Computed values

[hybrid DFT (HSE06)] monoclinic HfO2, oxygen-site selenium (Se_O), 4-coordinate O site, mean O–Hf bond length 2.20 Å, spin-only moments 0 μB (charge +4) and 1 μB (charge +3), charge +3 in a higher-lying local minimum (remark: it has rearranged away from the named sites; one charge is never the lowest (negative U); the host also self-traps holes; such barriers missed their lab check, and real ones can be far lower): classical h⁺ capture barrier (CCD curve crossing, q_initial = +3) = 0.04 eV, activation barrier for capture of a hole at charge +3, Marcus model = 0.04 eV